Calculated properties

| formula | symmetry | method | remark | result |
|---|---|---|---|---|
| Ag5Te2Cl | C2/m | DFT (PBEsol) | doubtful: it relaxed to a cell whose proportions differ from the given one's by over 8% | calculated band-gap energy 0.67 eV |
| YNiZn4 | F-43m | WC | - | DOS within ~0.2 eV of EF 0.661 states/eV per atom |
| ZrIrZn5 | P4/mmm | PET-OMat-S (machine-learned potential) | without LO-TO splitting | highest-frequency Γ mode without LO–TO splitting 245 cm-1 |
| Rb5LiSbAs | R3m | PET-OMat-S (machine-learned potential) | - | K0 12 GPa |
| Mg2CuScS4 | Fmm2 | hybrid DFT (HSE06) | - | volume 22.0 Å³/atom |
| Ir8Li3ZnGe4 | I4/mmm | DFT (PBEsol) | without LO-TO splitting | highest-frequency Γ mode without LO–TO splitting 482 cm-1 |
| PbSb2S4 | R-3m | GAM | - | hole eff. mass (directional harmonic avg.) 0.901 m0 |
| Os2As2TeSe | P-1 | hybrid DFT (HSE06) | - | calculated band-gap energy 1.78 eV |